DFT results

Compound & Space group & System & Functional & Remark & Density of states within about 0.2 eV of the Fermi level [states/eV per atom] \\
\hline
Be2CaGe2(100) surface & #129 & 7.9 Å thick film & LDA & doubtful & 0.279 \\